DFT results

At the MS0 level, CsRbCdNiF6 in F-43m, no. 216 (spins antiparallel between neighbouring (111) planes) shows a maximum local spin moment of 1.779 Bohr magnetons.
According to PBEsol, CaCrBr6 in R-3, no. 148 (remark: doubtful: two programs disagree under PBEsol) has a maximum local spin moment of 2.415 Bohr magnetons.
At the r2SCAN-L level, FePS4 in C2/m, no. 12 (constrained to the FePSe4 lattice) shows a maximum local spin moment of 1.126 Bohr magnetons.
At the PBEsol+U+SOC level, BeMnTe2 in I-42d, no. 122 shows a maximum local spin moment of 4.495 Bohr magnetons and a largest absolute orbital contribution to an atom's magnetic moment of 0.016 Bohr magnetons.
At the r2SCAN level, FeHgO in C2/m, no. 12 (spins antiparallel between neighbouring (010) planes) shows a maximum local spin moment of 3.424 Bohr magnetons.
According to HSE06, MnBr3 in R-3, no. 148 (spins antiparallel between neighbouring (10-10) planes) has a maximum local spin moment of 4.012 Bohr magnetons.
At the r2SCAN level, CuGeF6 in P-31c, no. 163 shows a maximum local spin moment of 0.823 Bohr magnetons.
At the HSE06 level, RbMnVF6 in P312, no. 149 shows a maximum local spin moment of 4.642 Bohr magnetons.